First-principles data

* HfTi4N5 (space group R-3m): BLYP (remark: doubtful: it includes the strain energy of another functional's geometry) ΔE<sub>f</sub> -1.88 eV atom⁻¹
* CoNiCuAl<sub>3</sub> (space group No. 38): PBEsol ΔE<sub>f</sub> -0.50 eV atom⁻¹
* Y<sub>2</sub>Sc<sub>3</sub>N<sub>5</sub> (space group No. 12): PBE (remark: doubtful: it includes the strain energy of another functional's geometry) ΔE<sub>f</sub> -2.01 eV atom⁻¹
* Hf<sub>2</sub>FePt<sub>3</sub> (space group No. 166): r2SCAN (remark: doubtful: it includes the strain energy of another functional's geometry) ΔE<sub>f</sub> -0.77 eV atom⁻¹